DFT results

| crystal | symmetry | system | theory | remark | result |
|---|---|---|---|---|---|
| cubic Ir3Si | Pm-3m, no. 221 | lattice parameters set to Ni3Si values | PET-OMat-S (machine-learned potential) | - | minimum optical phonon frequency ω_min at the Γ point (imaginary modes negative) 165.0 cm^-1 |
| orthorhombic NbAg | Cmmm, no. 65 | - | MACE-MPA-0 (machine-learned potential) | doubtful: it relaxed to a cell whose proportions differ from the given one's by over 8% | bulk modulus 139 GPa |
| marcasite-type RuAs2 | Pnnm, no. 58 | uniaxially strained by +1.5% along [010], zero transverse strain | PBEsol | without LO-TO splitting | maximum zone-center phonon frequency (no LO-TO splitting) 297 cm^-1 |
| TiSnS4 | P2/m | - | PBE+D3(BJ) | - | electronic density of states near the Fermi level (within about 0.2 eV) 0.162 states/eV per atom |
| ReSSe | - | two-dimensional crystal, lattice parameters set to WSSe values | LDA | - | electronic density of states near the Fermi level (within about 0.2 eV) 0.366 states/eV per atom |
| Zr2MoTiSe8 | - | two-dimensional crystal | PBEsol | - | spin polarization P close to the Fermi level 16.64 %; maximum atom-resolved spin moment 0.480 Bohr magnetons |
| hexagonal MoRe3 | P-6m2, no. 187 | - | LDA | - | electronic density of states near the Fermi level (within about 0.2 eV) 1.022 states/eV per atom; mean Fermi speed 4.088 10⁵ m/s |
| hexagonal Cd3Y2In3 | P-6m2, no. 187 | - | PBE | - | electronic density of states near the Fermi level (within about 0.2 eV) 0.564 states/eV per atom |
| tetragonal ordered ScTa0.5Nb0.5O4 | I-4, no. 82 | biaxial ε_∥ = -3%, (001) plane | PBEsol | - | theoretical E_g^dir 3.879 eV |
| hexagonal Ag2In | P63/mmc, no. 194 | - | r2SCAN | - | electronic density of states near the Fermi level (within about 0.2 eV) 0.249 states/eV per atom |
| MnFePtCo9 | P3m1 | - | MACE-MPA-0 (machine-learned potential) | - | enthalpy of formation 0.0 eV/atom |
| HfZrO4 | Pc | +2.4% uniaxial strain along [010] | PBE | - | orientationally averaged effective hole mass (harmonic average) 2.198 m0; strain energy 4.717 meV atom⁻¹; axial stress under uniaxial loading (tensile positive) 5.518 GPa |
| orthorhombic InB2N3 | Cmc21, no. 36 | biaxial ε_∥ = +1.5%, (100) plane | PBEsol | - | strain energy 8.047 meV atom⁻¹; average in-plane stress (tensile positive) 10.12 GPa |
| cubic Li3Hg | Pm-3m, no. 221 | lattice parameters set to Ag3Hg values | PBEsol | - | theoretical energy band gap 0.0 eV |
| hexagonal V6As5P | P-62m, no. 189 | at 6 GPa | r2SCAN | - | electronic density of states near the Fermi level (within about 0.4 eV) 0.602 states/eV per atom |
| Cr3RuAs4 | P2/m | - | MACE-MPA-0 (machine-learned potential) | - | enthalpy of formation -0.2 eV/atom |